| Formula | Symmetry | System | Method | Remark | Result |
|---|---|---|---|---|---|
| Au₅In₆Sb₄ | P1, #1 | - | HSE12s | - | density of states within about 0.4 eV of the Fermi level 0.331 states/eV per atom |
| Pt₂SSe₂Te | Pm, #6 | P_Te (site 2 of 2), substitution level 1/4 | rVV10 | - | density of states within about 0.4 eV of the Fermi level 0.270 states/eV per atom |
| Ti6ZnGa | Pm-3 | - | r2SCAN | - | density of states within about 0.4 eV of the Fermi level 1.070 states/eV per atom |
| CaLaBi₆ | P4/mmm, #123 | neutral V_Bi (next to 8 Bi, 2 Ca and 2 La), simulation box of 32 atoms | LDA | doubtful | density of states within about 0.4 eV of the Fermi level 0.573 states/eV per atom |
| Ag₆Cu₃Al₂Sn₄ | C2/m, #12 | - | r2SCAN+D3(BJ) | - | density of states within about 0.4 eV of the Fermi level 0.342 states/eV per atom |
| ZrTaNb₂ | P4/mmm, #123 | neutral V_Zr, simulation box of 32 atoms | PBEsol | - | density of states within about 0.4 eV of the Fermi level 1.353 states/eV per atom |
| Sc₄Rh₂PtGa | R3̄m, #166 | Zn_Ga, substitution level 1/4 | SG4 | - | density of states within about 0.4 eV of the Fermi level 0.560 states/eV per atom |
| Mg₃Ag₂Ga₉ | Immm, #71 | - | r2SCAN+SOC | - | density of states within about 0.4 eV of the Fermi level 0.258 states/eV per atom |
| Ba₄Mo₂S₇O | C2/m, #12 | - | PBEsol | - | density of states within about 0.4 eV of the Fermi level 0.443 states/eV per atom; shear modulus (Hill average) 35.24 GPa; Young's modulus (Hill average) 91.30 GPa; highest zone-centre vibration of the computed cell 567.1 cm⁻¹; energy of mixing from Ba2MoO4 and Ba2MoS4 in the I4/mmm structure -9.809 meV/atom; Poisson's ratio (Hill average) 0.295 |
| La₂TaIr₃Si₄ | P4̄m2, #115 | - | HISS | - | density of states within about 0.4 eV of the Fermi level 0.436 states/eV per atom |
| La₂AuCu₄Si₃ | C222, #21 | Sb_Si (4-fold site), substitution level 1/9 | PBEsol | - | density of states within about 0.4 eV of the Fermi level 0.437 states/eV per atom |
| Bi₃Se₄ | R3̄m, #166 | P_Se (6-fold site), substitution level 1/16 | r2SCAN+D3(BJ) | - | density of states within about 0.4 eV of the Fermi level 0.323 states/eV per atom |
| V₂ReMoS₈ | Pmm2, #25 | neutral Moᵢ, simulation box of 24 atoms | TM | - | density of states within about 0.4 eV of the Fermi level 0.316 states/eV per atom; spin polarisation near the Fermi level 4.68 %; net spin moment of the cell 3.816 μB; largest spin moment on one atom 2.227 μB |
| Zr₃MnAl₃Si₂ | P6̄2m, #189 | - | LDA | - | density of states within about 0.4 eV of the Fermi level 0.592 states/eV per atom |
| BaCu₂Al₃ | P6/mmm, #191 | - | r2SCAN | - | density of states within about 0.4 eV of the Fermi level 0.345 states/eV per atom |
| TiMo₂VS₈ | P3m1, #156 | Se_S (site 2 of 8), substitution level 1/24 | LDA | - | density of states within about 0.4 eV of the Fermi level 0.318 states/eV per atom; net spin moment of the cell 0.000 μB; largest spin moment on one atom 0.000 μB |
| Y₈Ge₅Te | I4̄, #82 | - | PBEsol | - | density of states within about 0.4 eV of the Fermi level 0.663 states/eV per atom |
| BaPd5 | P6/mmm | Cu substituting for Pd (8-fold site), 1 in 30 | GAM | - | density of states within about 0.4 eV of the Fermi level 0.867 states/eV per atom |
| Nb₄VRu | Cmmm, #65 | - | PBEsol | - | density of states within about 0.4 eV of the Fermi level 0.853 states/eV per atom; energy of mixing from Nb5Ru and V5Ru in the Cmmm structure 40.32 meV/atom |
| Pd7CuAs2 | I4/mmm | Si substituting for As, 1 in 6 | PBEsol | doubtful: it relaxed to a cell whose proportions differ from the given one's by over 8% | density of states within about 0.4 eV of the Fermi level 0.472 states/eV per atom |
| ordered Mg₀.₅Zn₁.₅Ga | Immm, #71 | In_Mg, substitution level 1/6 | HSE12 | - | density of states within about 0.4 eV of the Fermi level 0.232 states/eV per atom |
| TaSn3S8 | P2/m | Cl substituting for S (site 1 of 4), 1 in 16 | r2SCAN-L | - | density of states within about 0.4 eV of the Fermi level 0.304 states/eV per atom |
| PtZn3 | Pm-3m | neutral Zn vacancy, 32-atom cell | r2SCAN | - | density of states within about 0.4 eV of the Fermi level 0.295 states/eV per atom |
| Ni₆Zn₂N | P4/mmm, #123 | Hg_Zn, substitution level 1/8 | LDA | - | density of states within about 0.4 eV of the Fermi level 0.796 states/eV per atom |
| Au3Cu | Pm-3m | V substituting for Au, 1 in 24 | r2SCAN | - | density of states within about 0.4 eV of the Fermi level 0.342 states/eV per atom; spin polarisation near the Fermi level 15.18 %; largest spin moment on one atom 2.560 μB |
| HfRh₄Zn₂Al | P4/mmm, #123 | In_Al, substitution level 1/4 | GAM | - | density of states within about 0.4 eV of the Fermi level 0.246 states/eV per atom |
| ScSb (scandium monoantimonide) | P6₃/mmc, #194 | neutral Sc_Sb (site 2 of 2), simulation box of 32 atoms | HSE12s | - | density of states within about 0.4 eV of the Fermi level 0.338 states/eV per atom |
| Pd₅Cu₃ | Cmmm, #65 | neutral V_Pd (site 2 of 3), simulation box of 32 atoms | PBEsol | - | density of states within about 0.4 eV of the Fermi level 0.941 states/eV per atom |
| Pt₂Cu₅Ge | Pbam, #55 | - | r2SCAN | - | density of states within about 0.4 eV of the Fermi level 0.314 states/eV per atom |
| ordered Ta₀.₈₇₅Nb₀.₁₂₅C | P2/m, #10 | Si_C (site 4 of 4), substitution level 1/16 | SG4 | - | density of states within about 0.4 eV of the Fermi level 0.317 states/eV per atom |
| AuNiBi₂ | P3̄m1, #164 | neutral Au_Ni, simulation box of 36 atoms | mBEEF | doubtful | density of states within about 0.4 eV of the Fermi level 0.459 states/eV per atom |
| α-MoB2 | P6/mmm | K substituting for Mo, 1 in 8 | PBEsol+SOC | - | density of states within about 0.4 eV of the Fermi level 0.432 states/eV per atom |